Compound & System & Functional & Remark & Result \\
\hline
α-cristobalite SiO$_2$(101) slab with single (Q3) silanols at a coverage of 4.9 nm⁻² & O atom (in C12H21O5Ti; bonded to C and Ti; accepting an H bond from O; one of 2 alike) of the adsorbed product of the step O-Ti(C5Me5)(OMe)2* + O3 → O-Ti(OMe)2(C5Me5O3)* (earlier: Ti(C5Me5)(OMe)3 binds at O-H and loses OMe as MeOH), areal coverage of 0.61 per square nanometer & r2SCAN ΔSCF on r2SCAN+rVV10 geometries & its lab check passed, but had no case like this; the product may have lower forms & O 1s binding energy (referenced to the vacuum level of the adsorbate-free surface, calibrated to one measured line) 537.15 eV; O 1s CLS relative to the substrate component -0.83 eV; initial-state term of ΔE$_B$(O 1s) relative to the substrate line 0.15 eV; final-state (screening) contribution to the O 1s binding energy shift from the substrate line -0.98 eV \\
OH-terminated m-ZrO$_2$($\bar{1}$11) (4.5 bridging OH nm⁻²) & surface O atom (bonded to H and 2 Zr, and to Hf of the adsorbate; 0.2 Å below the adsorbate-free surface's top heavy atom) beside the adsorbed product of the step O-H* + O-HfCl3* → (O)2HfCl2* + HCl (earlier: HfCl4 binds at O-H and loses Cl as HCl), areal coverage of 0.75 per square nanometer & r2SCAN ΔSCF on r2SCAN+rVV10 geometries & its lab check passed, but had no case like this; the product may have lower forms & O 1s binding energy (referenced to the vacuum level of the adsorbate-free surface, calibrated to one measured line) 536.12 eV; O 1s CLS relative to the substrate component 1.46 eV; initial-state term of ΔE$_B$(O 1s) relative to the substrate line 0.48 eV; final-state (screening) contribution to the O 1s binding energy shift from the substrate line 0.98 eV \\
hydroxylated ZnO(10$\bar{1}$0) surface of wurtzite with 3.0 terminal OH, 3.0 bridging OH and 3.0 H$_2$O molecules per nm² & surface O atom (bonded to Zn, and to Ti of the adsorbate; accepting an H bond from O; 0.1 Å below the adsorbate-free surface's top heavy atom) beside the adsorbed product of the step O-H* + TiCl4 → O-TiCl3* + HCl, areal coverage of 0.75 per square nanometer & r2SCAN ΔSCF on r2SCAN+rVV10 geometries & its lab check passed, but had no case like this; the product may have lower forms & O 1s binding energy (referenced to the vacuum level of the adsorbate-free surface, calibrated to one measured line) 534.97 eV; O 1s CLS relative to the substrate component 0.01 eV; initial-state term of ΔE$_B$(O 1s) relative to the substrate line -0.16 eV; final-state (screening) contribution to the O 1s binding energy shift from the substrate line 0.17 eV \\
OH-terminated m-HfO$_2$($\bar{1}$11) (terminal OH: 2.3 nm⁻², bridging OH: 2.3 nm⁻²) & surface O atom (bonded to Hf, and to Zr of the adsorbate; accepting an H bond from O; level with the adsorbate-free surface's top heavy atom) beside the adsorbed product of the step O-Zr(NMe2)3* + H2O → O-Zr(NMe2)2(OH)* + HNMe2 (earlier: Zr(NMe2)4 binds at O-H and loses NMe2 as HNMe2), areal coverage of 0.76 per square nanometer & r2SCAN ΔSCF on r2SCAN+rVV10 geometries & its lab check passed, but had no case like this; the product may have lower forms & O 1s binding energy (referenced to the vacuum level of the adsorbate-free surface, calibrated to one measured line) 534.91 eV; O 1s CLS relative to the substrate component -0.29 eV; initial-state term of ΔE$_B$(O 1s) relative to the substrate line -0.30 eV; final-state (screening) contribution to the O 1s binding energy shift from the substrate line 0.01 eV \\
OH-terminated α-Al$_2$O$_3$(0001) with terminal and bridging OH densities of 5.1 and 5.1 nm⁻², respectively & surface O atom (bonded to H, and to Si of the adsorbate; accepting an H bond from O, donating an H bond to O; 0.3 Å above the adsorbate-free surface's top heavy atom) beside reacted SiH2Cl2 (split into ClH3OSi (with OH from the slab, with no bond to the surface) and Cl (on Al)), areal coverage of 0.73 per square nanometer & PBEsol ΔSCF on r2SCAN+rVV10 geometries & its lab check passed, but had no case like this; other products may be lower & O 1s binding energy (referenced to the vacuum level of the adsorbate-free surface, calibrated to one measured line) 537.54 eV; O 1s CLS relative to the substrate component 1.03 eV \\